DFT results

| Compound | Space group | Method | Cell length a [angstrom] | Cell parameter along the c axis [angstrom] | Mass density [g cm⁻³] | Average nearest-neighbour interatomic distance [angstrom] |
|---|---|---|---|---|---|---|
| tetragonal AgBaMg2Zn | I4mm, #107 | r²SCAN | 4.596 | 12.45 | 4.537 | 2.972 |